Simulation summary

V12Al3Sb (Pmmm) by r²SCAN → 5p orbital population per Sb atom (occupied states) 3.7, Sb 5p-band center vs. E_F (occupied states) -4.39 eV
NaTeI4 (No. 119) by r²SCAN+rVV10 → 5s orbital population per Te atom (occupied states) 2.0, Te 5s-band center vs. E_F (occupied states) -11.77 eV, 5p orbital population per Te atom (occupied states) 3.5, 5p orbital population per I atom (occupied states) 5.3, I 5p-band center vs. E_F (occupied states) -1.99 eV
intermetallic CuAgIn2 (No. 38) by r²SCAN → 3d orbital population per Cu atom (occupied states) 9.8, Cu 3d-band center vs. E_F (occupied states) -3.01 eV, 4d orbital population per Ag atom (occupied states) 9.7, Ag 4d-band center vs. E_F (occupied states) -5.56 eV, 5s orbital population per In atom (occupied states) 1.3, In 5s-band center vs. E_F (occupied states) -5.19 eV
vanadium palladium carbide V3PdC (No. 12) by r²SCAN → 3d orbital population per V atom (occupied states) 3.8, V 3d-band center vs. E_F (occupied states) -2.14 eV, 4d orbital population per Pd atom (occupied states) 9.2, Pd 4d-band center vs. E_F (occupied states) -3.61 eV, 2p orbital population per C atom (occupied states) 3.3, C 2p-band center vs. E_F (occupied states) -4.58 eV
Y2Pt7Al12 (P-6) by r²SCAN → 4d orbital population per Y atom (occupied states) 2.0, Y 4d-band center vs. E_F (occupied states) -2.77 eV, 5d orbital population per Pt atom (occupied states) 9.0, Pt 5d-band center vs. E_F (occupied states) -4.43 eV, 3p orbital population per Al atom (occupied states) 2.2, Al 3p-band center vs. E_F (occupied states) -4.20 eV
intermetallic HfRu4Ga3 (No. 47) by r²SCAN → 4p orbital population per Ga atom (occupied states) 2.1, Ga 4p-band center vs. E_F (occupied states) -3.69 eV
Ho3Cu4Ge4 (Immm) by r²SCAN → 4p orbital population per Ge atom (occupied states) 3.3, Ge 4p-band center vs. E_F (occupied states) -3.01 eV
intermetallic La2Mg17 (No. 194) by r²SCAN → 5d orbital population per La atom (occupied states) 3.1, La 5d-band center vs. E_F (occupied states) -1.15 eV, 4f orbital population per La atom (occupied states) 0.1, La 4f-band center vs. E_F (occupied states) -0.77 eV
rutile NiF2 (P42/mnm) by r²SCAN+U → 3d orbital population per Ni atom (occupied states) 8.1, nickel 3d band centre (filled states only, valence band top at zero) -1.72 eV, 2p orbital population per F atom (occupied states) 5.7, fluorine 2p band centre (filled states only, valence band top at zero) -3.37 eV
Ti4Nb2Ge3N3 (C2/c) by r²SCAN → 4p orbital population per Ge atom (occupied states) 2.9, Ge 4p-band center vs. E_F (occupied states) -3.41 eV, 2p orbital population per N atom (occupied states) 4.1, N 2p-band center vs. E_F (occupied states) -5.91 eV
scandium tantalum niobium germanide Sc2TaNbGe2 (No. 115) by r²SCAN → 3d orbital population per Sc atom (occupied states) 1.8, Sc 3d-band center vs. E_F (occupied states) -1.77 eV, 5d orbital population per Ta atom (occupied states) 4.0, Ta 5d-band center vs. E_F (occupied states) -2.18 eV, 4d orbital population per Nb atom (occupied states) 4.4, Nb 4d-band center vs. E_F (occupied states) -2.20 eV
intermetallic Zr5Nb (No. 189) by r²SCAN → 4d orbital population per Zr atom (occupied states) 3.1, Zr 4d-band center vs. E_F (occupied states) -1.69 eV, 4d orbital population per Nb atom (occupied states) 4.3, Nb 4d-band center vs. E_F (occupied states) -1.67 eV
intermetallic NdPdCd2 (No. 63) by r²SCAN → 5d orbital population per Nd atom (occupied states) 2.6, Nd 5d-band center vs. E_F (occupied states) -2.14 eV, 4d orbital population per Pd atom (occupied states) 9.4, Pd 4d-band center vs. E_F (occupied states) -3.21 eV, 4d orbital population per Cd atom (occupied states) 9.9, Cd 4d-band center vs. E_F (occupied states) -9.01 eV
MgN2I2 (C2/m) by r²SCAN+rVV10 → 2p orbital population per N atom (occupied states) 3.0, nitrogen 2p band centre (filled states only, valence band top at zero) -5.29 eV, 5p orbital population per I atom (occupied states) 5.6, iodine 5p band centre (filled states only, valence band top at zero) -1.41 eV
lanthanum copper cobalt oxide LaCu3Co4O12 (No. 204) by r²SCAN+U → 5d orbital population per La atom (occupied states) 1.2, lanthanum 5d band centre (filled states only, valence band top at zero) -3.48 eV, 4f orbital population per La atom (occupied states) 0.2, lanthanum 4f band centre (filled states only, valence band top at zero) -2.16 eV, 3d orbital population per Cu atom (occupied states) 9.1, copper 3d band centre (filled states only, valence band top at zero) -3.97 eV
intermetallic TiWIr6 (No. 187) by r²SCAN → 3d orbital population per Ti atom (occupied states) 2.9, Ti 3d-band center vs. E_F (occupied states) -2.59 eV, 5d orbital population per W atom (occupied states) 4.9, W 5d-band center vs. E_F (occupied states) -3.78 eV, 5d orbital population per Ir atom (occupied states) 7.8, Ir 5d-band center vs. E_F (occupied states) -3.74 eV
intermetallic La3Pt2AuIn3 (No. 189) by r²SCAN → 5d orbital population per La atom (occupied states) 2.1, La 5d-band center vs. E_F (occupied states) -2.47 eV, 4f orbital population per La atom (occupied states) 0.2, La 4f-band center vs. E_F (occupied states) -1.81 eV, 5d orbital population per Pt atom (occupied states) 8.9, Pt 5d-band center vs. E_F (occupied states) -3.21 eV
pre-perovskite PbTiO3 (I4/m) by r²SCAN → 6s orbital population per Pb atom (occupied states) 1.8, lead 6s band centre (filled states only, valence band top at zero) -5.36 eV, 6p orbital population per Pb atom (occupied states) 1.0, lead 6p band centre (filled states only, valence band top at zero) -2.70 eV, 3d orbital population per Ti atom (occupied states) 2.0, titanium 3d band centre (filled states only, valence band top at zero) -3.19 eV
rubidium mercury technetium bromide RbHg2TcBr8 (No. 2) by r²SCAN+rVV10 → 4p orbital population per Rb atom (occupied states) 6.0, rubidium 4p band centre (filled states only, valence band top at zero) -10.76 eV, 5d orbital population per Hg atom (occupied states) 10, mercury 5d band centre (filled states only, valence band top at zero) -6.78 eV, 4d orbital population per Tc atom (occupied states) 5.6, technetium 4d band centre (filled states only, valence band top at zero) -2.75 eV
intermetallic Li15Au4 (No. 220) by r²SCAN → 5d orbital population per Au atom (occupied states) 9.9, Au 5d-band center vs. E_F (occupied states) -4.64 eV
Pb3GeBr6Cl2 (No. 12) by r²SCAN+rVV10 → 6s orbital population per Pb atom (occupied states) 2.0, lead 6s band centre (filled states only, valence band top at zero) -6.74 eV, 6p orbital population per Pb atom (occupied states) 1.3, 4s orbital population per Ge atom (occupied states) 2.0, germanium 4s band centre (filled states only, valence band top at zero) -6.09 eV, 4p orbital population per Ge atom (occupied states) 1.6
gamma-CuBr (F-43m) by r²SCAN → 3d orbital population per Cu atom (occupied states) 9.9, copper 3d band centre (filled states only, valence band top at zero) -1.38 eV, 4p orbital population per Br atom (occupied states) 5.5, bromine 4p band centre (filled states only, valence band top at zero) -4.91 eV
calcium nickel boride CaNi2B2 (No. 15) by r²SCAN → 3d orbital population per Ni atom (occupied states) 8.8, Ni 3d-band center vs. E_F (occupied states) -2.39 eV, 2p orbital population per B atom (occupied states) 2.9, B 2p-band center vs. E_F (occupied states) -3.76 eV
Tl2PO3 (Pbca) by r²SCAN → 2p orbital population per O atom (occupied states) 5.0, oxygen 2p band centre (filled states only, valence band top at zero) -3.30 eV